formula	case	theory	remark	result
conversion of surface-bound CH3CH(CH3)OH to surface-bound CH3CH(CH3)O and one H adatom on Ir(111) with acac preadsorbed at an areal density of 3.1 nm⁻²	1.61 nm² cell, acac: acetylacetonate	RPBE//rev-vdW-DF2	the layer has a lower arrangement that the search missed; the search may have missed a lower arrangement of the layer; the reactant is unbound in this method, so this means little	reaction barrier measured from the adsorbed reactant 1.16 eV
the reaction Mo(PhEt)2* → Mo(cyclo[C(CHCH3)CHCHCHCHCH])(PhEt)* + H* on Mo(321) precovered with 9.0 NH per nm²	1.67 nm² cell, PhEt: ethylbenzene	RPBE//rev-vdW-DF2	the layer rearranges into a higher form than its reference, and a lower one may exist; the search may have missed a lower arrangement of the layer; the reactant is unbound in this method, so this means little	reaction barrier measured from the adsorbed reactant 4.12 eV
H2O* dissociation to OH* + H* on CO/Ru(0001) with 9.8 CO species/nm²	cell cross-section 1.02 nm^2	rev-vdW-DF2	this method missed its lab check on clean surfaces' barriers	reaction barrier measured from the adsorbed reactant 1.36 eV; transition-state energy relative to the separately adsorbed products 1.32 eV; TS energy shift, covered minus clean surface, gas-referenced 0.08 eV
the reaction (CH3)2NNH2* → N(CH3)2* + NH2* on Rh(111) precovered with 1.9 (EtCp) per nm²	1.57 nm² cell	rev-vdW-DF2	this method missed its lab check on clean surfaces' barriers	reaction barrier measured from the adsorbed reactant 0.30 eV